DFT results

SnO (tin monoxide) (F-43m, No. 216) by rev-vdW-DF2 => structural energy difference relative to the Cmc21 form 361.3 meV atom⁻¹